compound & symmetry & functional & Im ε_inter at ħω = 3 eV & Im ε_inter at ħω = 5 eV \\
\hline
Ni-Rh-In compound NiRh5In6 & P2/m & r²SCAN & 9.2 & 10 \\